DFT results

## (11-20)-oriented ZrTiNb<sub>2</sub>N<sub>4</sub> surface (P3m1, trigonal), 7.5 Å slab
hybrid DFT (HSE06) results
remark: doubtful: it includes the strain energy of another functional's geometry
surface energy γ: 2.62 J/m^2

## skippenite (Bi<sub>2</sub>Se<sub>2</sub>Te), Cl replacing Se, 1 out of 14
HSE06+D3(BJ) results
calculated highest occupied to lowest unoccupied eigenvalue gap: 0.000 eV

## Zr3S5Te, sheet
hybrid DFT (HSE06) results
calculated largest gap near E<sub>F</sub>: 1.562 eV
calculated highest occupied to lowest unoccupied eigenvalue gap: 1.562 eV

## SrMgCu<sub>2</sub>Si<sub>2</sub> (P-3m1, trigonal)
hybrid DFT (HSE06) results
N(E) within ~0.4 eV of E<sub>F</sub>: 0.341 states/eV per atom

## LiAgF<sub>2</sub> (P4/mmm, tetragonal)
PET-MAD-S 1.6 (machine-learned potential) results
ΔE<sub>mix</sub> vs. Fm-3m LiF and Fm-3m AgF: 218.7 meV/atom

## Ti<sub>2</sub>Ga (I4/mmm, tetragonal), Sn replacing Ga, 1 out of 9
DFT (r2SCAN) results
N(E) within ~0.4 eV of E<sub>F</sub>: 0.714 states/eV per atom

## Ta<sub>2</sub>MoS<sub>5</sub>Se (Cm, monoclinic)
HSE06+D3(BJ) results
calculated energy gap: 0.00 eV

## (010)-oriented V<sub>3</sub>Cu surface (Cmmm, orthorhombic), 7.8 Å slab
DFT (PBEsol) results
calculated energy gap: 0.00 eV